DFT results

DFT (PBEsol) run on MoInO4 (Cmmm) finished: isotropic shear modulus μ (Hill approximation) = 80.04 GPa, Young's modulus (Voigt–Reuss–Hill average) = 211.6 GPa, Hill-averaged Poisson ratio = 0.322, longitudinal sound speed in the polycrystalline material = 6.931 km s⁻¹, shear sound speed (polycrystalline) = 3.554 km s⁻¹, θD from elastic constants = 517.6 K
DFT (PBEsol) run on Hf₃TaO (Pm-3m), +1.5% uniaxial strain along [110] finished: atomic volume = 17.2 Å^3/atom
DFT (PBEsol) run on Ga₅AlN₆ (Cmmm), -1% biaxial strain in the (001) plane finished: ε(0) = 45.2
r2SCAN meta-GGA run on BaCaN12 (Pm) finished: theoretical direct band gap = 4.146 eV
PET-OMat-S (machine-learned potential) run on Ir₂Rh₂Cu (Cm) finished: atomic volume = 13.8 Å^3/atom
DFT (PBEsol) run on ordered Mg₀.₆Zn₀.₄O (R-3m), +1.6% biaxial strain in the (0001) plane (remark: without LO-TO splitting) finished: top zone-centre optical mode = 626 cm^-1
PBEsol on HSE06 bands+SOC run on Mg3BN3 (P4/mmm), -1.6% biaxial strain in the (001) plane finished: one-third of the trace of the electron mobility tensor at room temperature = 188.5 cm2/V·s, 300 K electron mobility averaged within the strain plane = 227.2 cm2/V·s, μe at room temperature (⊥ strained plane) = 111.1 cm2/V·s
HSE06 hybrid DFT run on triclinic CaGe₂O₅, +2% biaxial strain in the (100) plane finished: first-shell Ge bond distance (max.) = 1.947 Å, out-of-plane strain normal to (100) = -1.042 %
PBEsol+DMFT run on NbO (R-3m) finished: maximum long-time d-shell magnetic moment in the paramagnetic phase = 0.098 μB, largest equal-time local magnetic moment of any d shell = 1.524 μB, quasiparticle mass enhancement = 1.124
r2SCAN meta-GGA run on NaLiCd₃O₄ (Cm) finished: formation energy from the elements = -1.36 eV per atom
r2SCAN meta-GGA run on ordered MgMnSi₀.₇₅Ge₀.₂₅ (I4mm), +1.5% uniaxial strain along [110], other dimensions held (remark: not the ground state; doubtful: the cells may be in different spin or electronic states, so their differences needn't come from the stated change) finished: total magnetic moment per atom = 0.94 Bohr magnetons per atom
r2SCAN+D3(BJ) run on C₃BrN (P2₁/m) (remark: doubtful: it relaxed to a cell whose proportions differ from the given one's by over 8%) finished: directionally averaged hole effective mass (harmonic mean) = 1.441 m_e